DFT results

compound, space group, case, theory, specific surface energy [J/m²]
MnFe7, I4/mmm, (116) surface, r2SCAN meta-GGA, 2.34